Calculated properties

amorphous oxide of In and Ga in the atomic ratio 2:1, O atom (of a hydroxyl; neighbours Ga at 1.91 Å (which has 4 O), Ga at 1.95 Å (5 O); H at 1.016 Å; 1.02 Å from the defect) at interstitial H (charge +1; as a hydroxyl; nearest metals Ga at 2.3 Å, Ga at 2.5 Å, In at 2.7 Å, In at 3.1 Å and In at 3.3 Å), smeared by 1 eV, energy axis anchored to the peak position measured for ZnO; r2SCAN with a full core hole (remark: not checked against measurements; a learned potential made the glass; includes a lasting rearrangement of the glass); X-ray absorption cross-section σ at O K-edge peak 1 of 3 0.74 Mb; cross section at the 2nd of 3 maxima in the O K-edge NEXAFS 0.72 Mb; oxygen K-edge X-ray absorption cross section at peak 3 of 3 1.50 Mb
adsorbed CH3CH2OH → adsorbed CH3CH2O + adsorbed H on Ir(111) bearing 2.5 Me-amd ligands per nm², 1.61 nm² cell, Me-amd: N,N'-dimethylacetamidinate; harmonic transition-state theory on RPBE//rev-vdW-DF2; log10 k_fwd (s⁻¹) at 200 °C 4.5; log10 k_fwd (s⁻¹) at 300 °C 5.9; log10 k_fwd (s⁻¹) at 400 °C 6.8; log10 of the reverse rate constant in s⁻¹ at 300 °C, per site at unit coverages 9.8
amorphous oxide of Ga and Zn in the atomic ratio 5:1, O atom (of those within 4 Å) whose 1s level changes most at an O vacancy holding one H (charge -1; with two electrons trapped on metals); LAK ΔSCF on r2SCAN geometries (remark: not checked against measurements; a learned potential made the glass; without the cell's charged background, about 0.2 eV higher per unit of positive charge; some sites include a lasting rearrangement of the glass); average O 1s binding energy shift of 27 sites with respect to the O average in the defect-free film -0.47 eV; O 1s core-level shift (CLS) from the mean O 1s BE of the defect-free film, minimum across 27 sites -1.59 eV; shift in O 1s core-electron binding energy (ΔCEBE) from the O average of the film without defects, maximum of 27 sites 0.45 eV; mean shift in O 1s core-electron binding energy (ΔCEBE) across the 4 sites whose first coordination shell is 2 Ga, measured from the O average in the defect-free film -1.15 eV; mean core-level binding-energy shift ΔEB of O 1s (4 sites bonded to 2 Ga and 1 Zn, zero at the O average of the defect-free film) -0.69 eV; mean shift in O 1s core-electron binding energy (ΔCEBE) across the 15 sites whose first coordination shell is 3 Ga, measured from the O average in the defect-free film -0.31 eV
Al3Ni2 (P-3m1, #164), Cl bound to the Al vacancy, energetically preferred site on the Al sublattice; PBEsol on rescaled r2SCAN geometries (remark: not checked against measurements; the lowest interstitial has a host atom off its site, which may take a high barrier to reach; in the undisturbed crystal it would dissolve less, bind to vacancies much more strongly and perhaps move faster; includes the vacancy's move to another kind of site); log₁₀ cv for 50% Cl trapping at 100 °C (cv in vacancies per host atom) -33.2; log₁₀ cv for 50% Cl trapping at 400 °C (cv in vacancies per host atom) -18.6; log₁₀ cv for 50% Cl trapping at 800 °C (cv in vacancies per host atom) -11.8
Cu (Fm-3m, #225), cleavage along a (100) plane doped with Pd at Cu sites, 3.92 Pd atoms/nm² (1 per 4 primitive in-plane cells), charge-neutral supercell, cleavage plane between atomic layers 1.79 Å apart, Pd in the crystal prior to cleavage; DFT-r2SCAN; Pd Bader charge -0.41 e; shortest palladium-copper distance 2.527 Å; out-of-plane expansion at the sheet 0.15 Å
4H-SiC (P63mc), F on C's site next to vanadium (V, which isn't a vacancy) on Si's site, 4H polytype, charge +1, spin 3/2, on the hexagonal site of C and the quasi-cubic site of Si, about C1 symmetry, nucleus: V with 3 C at 2.00 to 2.04 Å and 1 F at 2.05 Å, part of the defect and with the most spin; DFT-HSE06 (remark: transition-metal guests' couplings missed their lab check; this charge is never the stable one; a state with opposed spins is lower; the ground state is unsure; the orbital term is left out, and may be large); ⁵¹V principal hyperfine parameter Aii closest to zero -12.9 MHz; intermediate-magnitude principal value of the ⁵¹V hyperfine tensor -47.3 MHz; principal ⁵¹V hyperfine coupling constant of largest magnitude -63.0 MHz; core-electron contribution to the ⁵¹V Fermi contact coupling -160 MHz
GaN, Cd(Ga)–Ga(i) center, charge +1, spin 1/2, about Cs symmetry, nucleus: N with 4 Ga at 1.93 to 1.99 Å, 1.93 Å from the atom with the most spin; PBEsol on HSE06 geometries (remark: this charge is never the stable one); ¹⁴N Fermi contact hyperfine constant 29.5 MHz; axial part b of the ¹⁴N hyperfine interaction (A∥ = a_iso + 2b) 3.71 MHz; ¹⁴N quadrupole coupling constant e²qQ/h -1.33 MHz; Voronoi atomic spin population ρ 0.076 electrons
α-cristobalite SiO2(101) with 4.9 single silanols per nm², O atom (in C4H10AlO3; bonded to 2 O) of the adsorbed product of the step O-AlEt2* + O3 → O-AlEt(OOOEt)* (earlier: AlEt3 monomer binds at O-H and loses Et as C2H6), coverage 0.61 per nm²; r2SCAN ΔSCF on r2SCAN+rVV10 geometries (remark: not checked against measurements; the product may have lower forms; less sure, as electrons probably drifted into a level that the hole pulls down); O 1s core-level shift relative to O bonded to 2 O in gas-phase O3 -7.37 eV; final-state part of the O 1s core-level shift relative to O bonded to 2 O in gas-phase O3 -2.19 eV
shorted metal-ferroelectric-metal structure of Pca2_1 Hf0.5Zr0.5O2(001) with W(110) as top and bottom electrodes, 8 cation planes thick, ordered alloy, bcc W strained to fit the film, abrupt single-domain model, polarization counted from cubic fluorite, with Ru in place of the metal of the electrode's first plane at its top interface, at the bottom electrode; r2SCAN+rVV10 (remark: this method missed its lab check; an electrode reconstructed; includes any change in the interface's bonding); ΔΦB for electrons (P away from electrode − P toward electrode) -0.42 eV; λ_eff -0.031 Å
pristine (111) facet of Pt, ordered monolayer of the amine C18H39N (R-NH2 → RNH2*, R = octadecyl), grafting density 3.75 molecules/nm², 1 per simulation cell; optB88-vdW on rev-vdW-DF2 geometries (remark: not checked against measurements); energy change per molecule on reaction of the gas with the uncoated surface (negative if energy is released) -3.17 eV
Be on Zr's site in amorphous Ru50Zr50, mean over sites; PBEsol on r2SCAN geometries (remark: not checked against measurements; a learned potential made the glass; only 1 site gave a value); site-substitution energy against elemental bulk Be and Zr 1.78 eV
clean (100)-oriented MgO surface, O atom (bonded to C; O-C 1.15 Å) of intact adsorbed Mo(CO)6, adsorbed at an areal density of 0.71/nm²; PBEsol ΔSCF on r2SCAN+rVV10 geometries (remark: not checked against measurements; a bond of the surface opens); core-level O 1s binding-energy shift relative to O bonded to C in gaseous hexacarbonylmolybdenum -2.46 eV
clean monoclinic HfO2(001) surface, surface Hf atom (bonded to 5 O, and to C of the adsorbate; 0.8 Å below the adsorbate-free surface's top heavy atom) beside intact adsorbed SiMe4, adsorbed at an areal density of 0.95/nm²; PBEsol ΔSCF on r2SCAN+rVV10 geometries (remark: its lab check passed, but had no case like this; the surface is metastable, as it has a lower form; less sure for a transition metal in a compound); binding energy offset of the hafnium 4f7/2 photoemission peak from the substrate's own peak 0.10 eV
AlN, Ni(Al), charge -1, spin 1, about Cs symmetry, nucleus: Al with 4 N at 1.85 to 1.92 Å, 3.06 Å from the atom with the most spin; DD-PBE0 on HSE06 geometries; ²⁷Al quadrupolar coupling constant -4.72 MHz; Voronoi atomic spin population ρ 0.002 electrons
reaction Hf(CH3O)(MeCp)(CH3)* → Hf(CH3O)(CH3)* + (MeCp)* on Si-terminated HfSi(210) (axes b < c < a); optB88-vdW//rev-vdW-DF2 (remark: this method puts whole depositions too far uphill); reaction energy relative to isolated adsorbed species, without coadsorbate interactions 1.02 eV
second transition state in the aqueous cleavage of the Ge-S bond of Ge(OH)3-SGeH3 (a cluster model of sulfur-passivated germanium) by HF, 3 further explicit waters, etchant at 1 mol/L, associative path; at this point: H transfer; B3LYP-D4/C-PCM; Ge–S distance to the leaving group 2.444 Å; magnitude of the unstable-mode frequency 243 cm-1
amorphous 2:1:2 indium-gallium-zinc oxide, Zn atom (bonded to 4 O; 3.31 Å from the defect) at interstitial H (charge +1; as a hydroxyl; nearest metals Zn at 2.5 Å, Ga at 2.5 Å, Zn at 2.5 Å, In at 2.7 Å and In at 2.7 Å); HSE06 on r2SCAN geometries (remark: such values missed their lab check; a learned potential made the glass; includes a lasting rearrangement of the glass); electric quadrupole interaction constant C_Q(⁶⁷Zn) 22.7 MHz
otherwise hydrogen-saturated 2×1 silicon (001) surface, band of the Si-C stretch of CH3 bonded to Si (one mode per cell) at the reacting site after the step SiH3CH3(g) → SiH3* + CH3* (at the two atoms of one dimer (bare Si and bare Ge)), in-plane cell area of 2.4 nm²; r2SCAN+rVV10 (remark: the product may have lower forms); harmonic vibrational frequency 690 cm-1; harmonic frequency with H replaced by D 643 cm-1
polar orthorhombic (Pca21) ZrO2 with Zn on 6.25% of the cation sites and W on 6.25% of the cation sites, unstressed, one Zr28Zn2W2O64 special quasi-random structure, single-domain, long axis labelled 1, positive 3 along the polarization relative to the fluorite parent phase; DFT (LDA) (remark: not checked against measurements); stiffness coefficient C11 364 GPa; stiffness coefficient C22 369 GPa; stiffness coefficient C33 359 GPa; stiffness coefficient C23 129 GPa; stiffness coefficient C13 117 GPa; stiffness coefficient C12 150 GPa
β-Si3N4 (P63/m), interstitial Ag, charge 0, spin 1/2, about C3h symmetry, nucleus: Si with 4 N at 1.72 to 1.77 Å, 2.71 Å from the atom with the most spin, mean of 3 alike; r2SCAN on HSE06 geometries (remark: the isotropic part lacks core polarization); A_iso(²⁹Si) 5.42 MHz; anisotropic ²⁹Si hyperfine constant b (A∥ = a + 2b) -1.10 MHz
adsorbed CH2NH2 on Al-terminated NiAl(100); RPBE//rev-vdW-DF2 (remark: the same calculation in rev-vdW-DF2 missed its lab check); E_form (ref. CH4(g), NH3(g), H2(g)) 0.24 eV
H2 adsorbed on Ni/Si-terminated NiSi(111) precovered with 1.9 (EtCp) per nm², 1.54 nm² cell; RPBE//rev-vdW-DF2 (remark: the same calculation in rev-vdW-DF2 missed its lab check on clean surfaces); Ead (negative = bound) 0.01 eV
low-density amorphous InGaZnO4 (5.24 g/cm³), In atom (with a share of the trapped electrons; neighbours O at 2.10, 2.25, 2.26 and 2.30 Å; nearest metal In at 2.74 Å; 1.98 Å from the defect) at an O vacancy with one H 3.9 Å away (charge -1; as H on metal; the missing O was bonded to 2 In and 1 Ga; the metals nearest to the vacant site are In at 1.6 Å, In at 2.0 Å, In at 2.9 Å, In at 3.5 Å and Ga at 3.5 Å); LAK on r2SCAN geometries (remark: such values missed their lab check, which had only other elements; a learned potential made the glass; metals trap two of the electrons, and in HSE06 such forms are almost never as stable as charge +1); quadrupole coupling constant C_Q of ¹¹⁵In -383 MHz; quadrupolar asymmetry parameter ηQ 0.32
(2×2)-O_hcp/Ru(0001) at θ_O = 0.25, C atom (bonded to 3 H and C, and to Ru of the surface) of intact adsorbed Mo(NtBu)2(NMe2)2, adsorbed at an areal density of 0.57/nm²; PBEsol ΔSCF on r2SCAN+rVV10 geometries (remark: its lab check passed, but had no case like this); EB(C 1s) (EF = 0, calibrated to one experimental line) 284.26 eV
amorphous In-Ga-Zn oxide (In:Ga:Zn = 1:1:4), Zn atom (bonded to 4 O; 2.48 Å from the defect) at interstitial H (charge -1; as a hydroxyl; nearest metals Zn at 2.5 Å, In at 2.6 Å, Zn at 2.9 Å, In at 2.9 Å and Zn at 3.4 Å); HSE06 on r2SCAN geometries (remark: such values missed their lab check; a learned potential made the glass; metals trap two of the electrons, and in HSE06 such forms are almost never as stable as charge +1; includes a lasting rearrangement of the glass); electric quadrupole interaction constant C_Q(⁶⁷Zn) 29.1 MHz
InCl2(H2O)-SbH2 + H2O2 reaction in water (In–Sb bond oxidation, cluster model of InSb), microsolvated by 3 additional H2O, c(etchant) = 1 mol/L, oxidation in multiple steps; ωB97M-V/C-PCM//B3LYP-D4 (remark: this method missed its lab check; includes the metal's uptake of water; the metal may hold too few waters); ΔG‡(TS1) relative to separated reactants (In–O formation + 2 H transfers, 25 °C) 60.2 kJ mol⁻¹; relative free energy of the pre-cleavage intermediate carrying a new non-aqua ligand on the metal (25 °C, sum of isolated reactants set to zero) 52.3 kJ mol⁻¹; relative free energy ΔG of transition state 2 (Sb–O formation with rupture of In–Sb and O–O) at 25 °C with the separated reactants taken as zero 112.3 kJ mol⁻¹
amorphous oxide of Ga and Zn in the atomic ratio 1:1, O atom (of a hydroxyl; neighbours Zn at 1.94 Å (which has 4 O), Zn at 2.08 Å (4 O), Zn at 2.20 Å (4 O); H at 0.968 Å; 0.97 Å from the defect) at interstitial H (charge +1; as a hydroxyl; nearest metals Zn at 2.3 Å, Zn at 2.4 Å, Zn at 2.4 Å, Zn at 2.6 Å and Ga at 3.6 Å); DFT-r2SCAN (remark: such values missed their lab check; a learned potential made the glass); NQCC C_Q for ¹⁷O -5.97 MHz; quadrupolar asymmetry parameter ηQ 0.55
interstitial C near the interface of amorphous Al2O3 on amorphous InGaZn4O7, 5.7 Å into the amorphous InGaZn4O7 from interface 2, bonded to 3 O at charge +4, bonded to 1 In + 2 O at charge +2, Fermi level at the VBM of amorphous InGaZn4O7, against graphite; HISS (remark: one site in one model; includes a wider rearrangement of the stack; not converged with the cell's size; its depth differs with its charge; not checked against measurements); ΔHf (q = +3) -4.64 eV
HCl-mediated splitting of the Sn–O bond in the SnF3-OSi(OH)3 cluster model of tin silicate in aqueous media, with 3 extra waters treated explicitly, 1 mol L⁻¹ preassembled etchant, metal first coordinates the incoming group; PBE0-D3(BJ)/SMD//B3LYP-D4 (remark: this method missed its lab check; includes the metal's uptake of water; the metal may hold too few waters; forms with a further bridge, which can be much lower, were left out); ΔG(separated reactants → reactant complex) at 25 °C -92.7 kJ mol⁻¹; ΔG of TS1 for Sn-Cl bond formation at 25 °C with respect to the separate reactants -47.1 kJ mol⁻¹; Gibbs free energy of the first intermediate (bond intact, new non-water ligand on the metal) relative to the separated reactants at 25 °C -127.2 kJ mol⁻¹; ΔG(separated reactants → TS2) at 25 °C (H transfer) -124.0 kJ mol⁻¹; Gibbs free energy of the second intermediate (bond intact, new non-water ligand on the metal) relative to the separated reactants at 25 °C -124.9 kJ mol⁻¹; Gibbs free energy of TS3 (Sn-O bond cleavage) relative to the separated reactants at 25 °C -73.3 kJ mol⁻¹
the transition state of the gas-phase ligand exchange SiCl2(CH3)2 + Al(CH3)3 → SiCl(CH3)3 + Al(CH3)2Cl, singlet path; ωB97X-D3(BJ); abs(ν_imag) 146 cm-1; sum of Hirshfeld charges on the atoms of the first reactant -0.05 e
monoclinic ZrO2, Sc(Zr)–Ta(Zr) center, charge +1, spin 1/2, about C1 symmetry, nucleus: O with 1 Sc at 2.06 Å and 2 Zr at 2.07 to 2.12 Å, 2.84 Å from the atom with the most spin; r2SCAN on HSE06 geometries; ¹⁷O quadrupolar coupling constant CQ 0.98 MHz; Voronoi atomic spin population ρ 0.062 electrons
first intermediate in the aqueous cleavage of the Hf-O bond of Hf(OH)3-OHf(OH)3 (a cluster model of HfO2) by H2O2 (keeping its O-O bond), 3 further explicit waters, etchant at 1 mol/L, a path on which the metal first binds the new group; at this point: with the bond whole and a new group other than water on the metal; ωB97M-V/SMD//B3LYP-D4; Hf–O(leaving group) Wiberg bond index 0.43